Compound; System; Method; Remark; Bader charge of the Sn atom [e]; net Bader charge of all ligands [e]; Outward relaxation of the Sn atom [angstrom]; Number of surface atoms still bonded to the Sn atom
(001)-oriented SnF4 surface; top Sn atom (originally bonded to 6 F) carrying 4 CH3 (the surface has 4 F fewer), 1.65 nm² surface cell; r2SCAN+rVV10; "a state is an ion pair, not a neutral adsorbed molecule; a state may be metastable"; 1.62; -0.98; 3.01; 0.0